Computed values

At the PBE0-D3(BJ) on r²SCAN+rVV10 geometries level, the reaction S-S + NH3 → S-NH2 + H-S of one molecule with one S-S bond in non-crystalline GeS<sub>2</sub> (at one 2.05 Å bond picked for a low transition state and for a low product, with the attacked S bonded to 1 S and 1 Ge, and the leaving S to 1 S and 1 Ge at an angle of 104° to the bond) (remark: a learned potential made the glass) shows a calculated gamma-point energy gap of the simulation cell before exposure to the molecule of 2.79 eV, a calculated supercell band gap at Γ with the unreacted molecule nearby of 3.03 eV, a calculated E<sub>g</sub>(Γ) at the transition state of 2.83 eV and a calculated Γ-point band gap of the product supercell of 3.17 eV.

At the PBEsol on HSE06 geometries level, the (v<sub>Ga</sub> + S<sub>As</sub>) complex in GaAs (charge -1, spin 1/2, about Cs symmetry, nucleus: S with 3 Ga at 2.37 Å, part of the defect, 3.93 Å from the atom with the most spin) (remark: the isotropic part lacks core polarization) shows an isotropic hyperfine parameter a for ³³S of -0.15 MHz and a b(³³S) [A∥ = a + 2b] of 0.46 MHz.

According to ωB97M-V/C-PCM//B3LYP-D4, the Si(CH<sub>3</sub>)<sub>2</sub>(OH)-OH + H2O reaction (aqueous, H<sub>3</sub>PO<sub>4</sub>-assisted, Si-O cleavage, low-k OSG cluster model) (reactants plus 3 explicit H2O, etchant conc. 1 M, direct non-adduct route) (remark: this method missed its lab check; the change with temperature is unreliable) has a base-10 logarithm of the per-bond Eyring rate in s⁻¹ at 80 °C and an etchant concentration of 1 mol L⁻¹ of -1.4 and a base-10 logarithm of the per-bond Eyring rate in s⁻¹ at 160 °C and an etchant concentration of 1 mol L⁻¹ of -0.4.

According to G0W0@r²SCAN + r²SCAN relaxation energies, Au on Ce's site in ceria (CeO2) [Fm-3m] (remark: spin-orbit coupling matters here, and is left out; less sure for a partly filled d or f shell; r2SCAN misplaces the host's 4f levels; a lower state may be missing; the host's gap may be too narrow; not converged with the cell's size; not checked against measurements) has a charge-state transition level (-2/-3) referenced to the VBM of 3.08 eV.

According to HSE06 on r²SCAN geometries, an O atom (bonded to 2 In and 1 Ga; 3.10 Å from the defect) at an O vacancy holding one H (charge +1; as H on metal; the missing O was bonded to 2 In and 2 Ga; nearest metals Ga at 1.9 Å, In at 2.3 Å, Ga at 2.5 Å, In at 2.8 Å and Ga at 3.6 Å) in amorphous In-Ga-Zn oxide (In:Ga:Zn = 2:3:1) (remark: such values missed their lab check; a learned potential made the glass) has a ¹⁷O quadrupolar coupling constant C_Q of 5.06 MHz.

According to harmonic transition-state theory on optB88-vdW//rev-vdW-DF2, Ru(acac)2(CO)<sub>2</sub>* → Ru(CH<sub>3</sub>C(O)CHC(CH<sub>2</sub>)O)(acac)(CO)<sub>2</sub>* + H* on Ru(0001)/CH<sub>3</sub> (5.0 CH<sub>3</sub> per nm²) (1.59 nm² cell, acac: acetylacetonate) (remark: the same calculation in rev-vdW-DF2 missed its lab check on clean surfaces' barriers; may be too fast, as any rise to the separated fragments isn't counted) has a log10 of the rate constant of the forward reaction in s⁻¹ at 200 °C of 10.7, a log10 of the rate constant of the forward reaction in s⁻¹ at 300 °C of 11.1 and a log10 of the rate constant of the forward reaction in s⁻¹ at 400 °C of 11.3.

At the r²SCAN+rVV10 level, the ligand transfer F* + BCl3 → Cl* + BFCl2, which hands Cl to a top Ba atom (originally bonded to 7 F) on BaF<sub>2</sub>(111) surface (cell area 1.48 nm²) (remark: the saddle may be that of another motion) shows a Cl-Ba separation at the saddle point (bond formed in the reaction) of 3.11 Å, a B-F separation at the saddle point (bond formed in the reaction) of 1.33 Å, a B-Cl separation at the saddle point (bond broken in the reaction) of 2.67 Å, a length of the shortest of 3 scissile F-Ba bonds in the transition-state geometry of 3.18 Å, a length of the longest of 3 scissile F-Ba bonds in the transition-state geometry of 5.89 Å and a lower bound on the barrier's imaginary frequency along the reaction coordinate at the transition state of 24 cm-1.

According to r²SCAN with HSE06 band edges, the Pt<sub>Ga</sub> defect in ordered Ga<sub>0.125</sub>Al<sub>0.875</sub>N [Cm] (alloy with an ordered atomic arrangement) has a no-phonon line energy for hole trapping by the defect in charge state -1 of 2.99 eV, a relaxation energy for hole capture in charge state -1 of 0.72 eV, an average phonon energy for hole capture in charge state -1 of 61 meV, a classical barrier for nonradiative hole capture in charge state -1 of 1.79 eV and a full width at half maximum of the emission band at 300 K for hole capture at charge -1 of 0.54 eV.

According to DFT-HSE06, a regular Zr-O bond near the interface of the (100) face of orthorhombic Hf<sub>0.5</sub>Zr<sub>0.5</sub>O<sub>2</sub> on amorphous SiO<sub>2</sub> (0.6 Å into the orthorhombic Hf0.5Zr0.5O2 from interface 1, total charge 0, reaction: Zr-O + H2O → Zr-OH + H-O) (remark: one path at one site in one model; not checked against measurements) has an E<sub>IS</sub> relative to neutral site + H<sub>2</sub>O(g) of 0.21 eV and a ΔE<sub>FS</sub> vs. neutral site + H<sub>2</sub>O(g) of -0.19 eV.

According to harmonic transition-state theory on RPBE//rev-vdW-DF2, the HCHO* → HCO* + H* step on the (111) facet of Rh precovered with 1.3 hfac per nm² (1.57 nm² cell, hfac: hexafluoroacetylacetonate) (remark: any barrier to entering the layer is left out) has a log10 of the reactive sticking coefficient at 300 °C, neglecting site blocking by the layer of -1.9.

According to rev-vdW-DF2, the band of the antisymmetric C-H stretch of CH3 bonded to Al and Mo (one mode per cell) at the reacting site after the step AlHMe2 → AlMe2* + H* on adsorbate-free Mo(110) (simulation cell of 1.1 nm²) (remark: such values missed their lab check in r2SCAN+rVV10; the product may have lower forms) has a harmonic vibrational frequency of 3002 cm-1.

According to r²SCAN+rVV10//rev-vdW-DF2, Pt(111) with adsorbed CH<sub>3</sub>CH(CH<sub>2</sub>)OH (remark: the same calculation in rev-vdW-DF2 missed its lab check) has an energy of formation from CH<sub>4</sub>(g), H<sub>2</sub>O(g) and H<sub>2</sub>(g) of 1.75 eV.

According to r²SCAN ΔSCF on r²SCAN+rVV10 geometries, a Hf atom (bonded to 4 Cl, and to 5 Cu of the surface) of intact adsorbed HfCl4 on adsorbate-free Cu(100) (adsorption density 0.99 nm⁻²) (remark: its lab check passed, but had no case like this; its calibration, in a metal, may not carry over; less sure for a transition metal in a compound) has a Hf 4f7/2 core-level binding energy (CLBE, Fermi-level reference, aligned to one measured peak) of 15.95 eV.

According to LAK on r²SCAN geometries, an O atom (bonded to 2 In and 2 Zn; 3.12 Å from the defect) at an O vacancy holding one H (charge +1; as H on metal; the missing O was bonded to 1 In, 1 Ga and 2 Zn; nearest metals Ga at 1.8 Å, Zn at 2.0 Å, In at 2.5 Å, Zn at 2.6 Å and Ga at 3.2 Å) in amorphous In-Ga-Zn oxide (In:Ga:Zn = 1:1:4) (remark: such values missed their lab check; a learned potential made the glass; the sign means little, as η is near 1) has a ¹⁷O quadrupolar coupling constant C_Q of -2.40 MHz.

At the HSE06-D3//r²SCAN+rVV10 level, Si<sub>2</sub>H<sub>6</sub> on Si(111) whose top Si atoms each carry one CH<sub>3</sub> (coverage 0.87 × 10¹⁴ cm⁻², molecular state) (remark: not checked against measurements) shows an E<sub>slab</sub>+ads − E<sub>slab</sub> − E<sub>ads</sub>,free of -0.29 eV.

At the DFT-r2SCAN level, an O atom (neighbours In at 2.07 Å (which has 4 O), In at 2.15 Å (6 O), In at 2.24 Å (6 O), In at 2.30 Å (6 O)) in amorphous oxide of In and Zn in the atomic ratio 2:1 (quenched sample no. 3, free of defects) (remark: not checked against measurements; a learned potential made the glass) shows an O 1s XPS binding energy shift (initial-state approximation) referenced to the mean of all O sites in the defect-free film of 0.30 eV.

According to HSE06 on r²SCAN geometries, an O atom (bonded to 2 In and 2 Zn; 2.83 Å from the defect) (the lower in coupling of 2 such) at an O vacancy holding one H (charge -1; as H on metal; the missing O was bonded to 1 In and 3 Zn; nearest metals Zn at 1.9 Å, Zn at 2.1 Å, In at 2.3 Å, Zn at 2.4 Å and Zn at 2.8 Å) in amorphous In-Zn oxide (In:Zn = 1:2) (remark: such values missed their lab check; a learned potential made the glass; it may ionize in a larger cell; metals trap two of the electrons, and in HSE06 such forms are almost never as stable as charge +1) has a ¹⁷O quadrupolar coupling constant C_Q of -1.73 MHz.

At the r²SCAN with a full core hole level, an O atom (of a hydroxyl; neighbours Zn at 1.92 Å (which has 4 O), Zn at 2.07 Å (4 O), Zn at 2.09 Å (4 O); H at 0.997 Å; 1.0 Å from the defect) at interstitial H (charge +1; as a hydroxyl; nearest metals Zn at 2.3 Å, Zn at 2.4 Å, Zn at 2.5 Å, Zn at 2.7 Å and Zn at 3.0 Å) in amorphous Ga-Zn oxide (Ga:Zn = 1:5) (1 eV broadening, energy scale calibrated to ZnO's measured peak) (remark: not checked against measurements; a learned potential made the glass) shows an O K-edge absorption cross section at the 1st of 2 peaks of 1.49 Mb and a X-ray absorption cross-section σ at the 2nd of 2 O K-edge peaks of 0.44 Mb.

At the r²SCAN ΔSCF on r²SCAN+rVV10 geometries level, a C atom (bonded to 2 H, C and Ga, and to Al of the surface) of intact adsorbed GaEt3 on clean AlN(10-10) (adsorption density 1.08 nm⁻²) (remark: its lab check passed, but had no case like this; at best metastable, as a reacted form is lower) shows a C 1s core-level binding energy (CLBE, from the surface's pre-adsorption vacuum level, aligned to one measured peak) of 289.05 eV.

At the r²SCAN-D4/SMD//B3LYP-D4 level, water-induced In–P bond scission in aqueous In(OH)<sub>2</sub>(H<sub>2</sub>O)-PH<sub>2</sub> (a molecular model of InP) (hydrolysis pathway, in pure water, 3 extra water molecules treated explicitly) (remark: this method missed its lab check; the change with temperature is unreliable; the metal has fewer neighbors than in many solids, so may react far more easily than its film; the metal may hold too few waters; ωB97M-V's barriers on metals are below measured ones) shows a lg(k/s⁻¹) per bond from Eyring theory in pure H2O at 80 °C of 0.8 and a lg(k/s⁻¹) per bond from Eyring theory in pure H2O at 160 °C of 2.4.

According to r²SCAN+rVV10, polar o-Hf<sub>0.5</sub>Zr<sub>0.5</sub>O<sub>2</sub> with 6.25% of the cations replaced by Eu and 1.56% of the O sites left vacant as compensation (fully relaxed, one Hf<sub>15</sub>Zr<sub>15</sub>Eu<sub>2</sub>O<sub>63</sub> SQS, uniform shift-across (SA) switching path through Pbcm, O passing through the cation planes) has a mean anion displacement relative to the cations of 0.700 Å and a path-averaged Z* per anion of -2.03 e.

At the RPBE//r²SCAN+rVV10 level, the reaction O-GaMe2* + iPrOH → O-GaMe(OiPr)* + CH4 (co-reactant's ligand exchange; following O-H* + GaMe3 → O-GaMe2* + CH4; the grafted Ga is bonded to one O and one OH of the surface) on α-cristobalite SiO<sub>2</sub>(101) with a single-silanol density of 4.9 nm⁻² (simulation cell of area 1.63 nm²) (remark: r2SCAN+rVV10 missed its lab check on barriers) shows an E<sub>a</sub> (from the adsorbed state) of 1.15 eV, a relative energy of the TS (separated reactants = 0) of 0.91 eV and a backward activation energy from the adsorbed product complex of 1.37 eV.

At the r²SCAN+rVV10 level, a C atom (in C2H5; bonded to 2 H and C, and to Al of the surface; one of 2 alike) of the adsorbed product of the step ZnEt* → Zn* + Et* (earlier: ZnEt2 dissociates at its bond to Et) on adsorbate-free Al(111) (adsorption density 0.91 nm⁻²) (remark: the product may have lower forms) shows a C–H bond length of 1.10 Å, an internuclear distance of the carbon-carbon bond of 1.53 Å, an adsorbate–surface C–Al bond length of 2.01 Å and a vertical distance above the highest heavy atom of the adsorbate-free surface of 2.6 Å.

At the DFT-r2SCAN level, Au on Zr's site in Zr [P63/mmc] shows a μ(Au) of 0 Bohr magnetons, a relaxation volume of -9.9 Å^3 and a nearest Au–Zr separation of 3.13 Å.

At the DFT-HSE06 level, Co hopping between interstitial positions in cubic BAs (path: the lowest for long-range travel, charge 0) (remark: not checked against measurements) shows a ΔP<sub>min</sub>, lowest principal value of the transition-state elastic dipole tensor less the orientational average of the ground-state one (P > 0 for expansion) of -1.8 eV, a ΔP<sub>2</sub> (ΔP<sub>1</sub> ≤ ΔP<sub>2</sub> ≤ ΔP<sub>3</sub>), principal values of the saddle-point elastic dipole minus the orientation-averaged ground-state dipole, positive = expansive of 4.7 eV and a largest principal value of the saddle-point elastic dipole tensor relative to the orientationally averaged ground-state dipole tensor (positive for lattice expansion) of 7.5 eV.

At the one-shot HSE06 on r²SCAN+rVV10 orbitals and geometries level, a free-standing α-Ga<sub>2</sub>O<sub>3</sub>(11-20) slab (corundum, R-3c) with 4 cation layers (indexed with a = 5.0 Å, b = 5.0 Å, c = 13.4 Å, no adsorbates) (remark: not checked against measurements; the k-mesh can miss a band edge) shows a depth of the bulk conduction band minimum below the mean vacuum level of the two faces of 4.56 eV.

According to r²SCAN-D4//ωB97X-D3(BJ), the gas-phase dissociation YH(OiPr)2 → Y(OiPr)2 + H (remark: not checked against measurements) has a BDE(0 K) of 2.78 eV.

At the harmonic transition-state theory on RPBE//rev-vdW-DF2 level, the reaction Co(tmeda)Cl* + Al(C2H5)3Cl* → Co(tmeda)(C2H5)Cl* + Al(C2H5)2Cl* on Al/Co-terminated CoAl(110) (tmeda: tetramethylethylenediamine) (remark: the program warned about an electronic state; only an estimate, as no saddle converged) shows a log10 of the forward reaction rate per site in s⁻¹ at unit coverages and 200 °C of -9.8, a log10 of the forward reaction rate per site in s⁻¹ at unit coverages and 300 °C of -5.9, a log10 of the forward reaction rate per site in s⁻¹ at unit coverages and 400 °C of -3.1 and a log10 of the reverse reaction rate per site in s⁻¹ at unit coverages and 300 °C of -5.7.

According to ωB97M-V//ωB97X-D3(BJ), the gas-phase dissociative electron attachment e⁻ + NbCl5(NMe3) → NbCl4(NMe3) + Cl⁻ (remark: not checked against measurements) has a reaction threshold energy from thermochemistry at 0 K of -1.02 eV.

According to HSE06//r²SCAN+rVV10, originally adsorbate-free Ge(100) with buckled dimer rows in p(2×2) order, with 0.8 S nm⁻² added by adsorption (cell area 1.28 nm²) (remark: r2SCAN+rVV10 missed its lab check on level shifts) has a change in vacuum level on surface modification, aligned to the potential in the slab interior of 0.25 eV.

At the HSE06 ΔSCF on r²SCAN+rVV10 geometries level, an Al atom (in C4H10AlO3; bonded to 2 C and O, and to 2 O of the surface) of the adsorbed product of the step O-AlEt2* + O3 → O-AlEt(CH2CH2-OOOH)* (earlier: AlEt3 monomer binds at O-H and loses Et as C2H6) on hydroxylated α-Al2O3(0001), with 15.3 bridging OH per nm² (coverage 0.73 per nm²) (remark: not checked against measurements; the product may have lower forms) shows an Al 2p3/2 BE shift vs. Al bonded to 3 C in AlEt3(g) of -1.72 eV.

According to binary-encounter-Bethe (BEB) theory on G0W0 levels//ωB97X-D3(BJ), gaseous Se(NCO)2 (name: bis(isocyanato)selenium) (remark: not checked against measurements) has a total cross section for ionization by electron impact at 70 eV of 12.7 Å², a total cross section for ionization by electron impact at 100 eV of 12.7 Å², a total cross section for ionization by electron impact at 200 eV of 10.5 Å², a total cross section for ionization by electron impact at 500 eV of 6.38 Å² and a total cross section for ionization by electron impact at 1000 eV of 3.92 Å².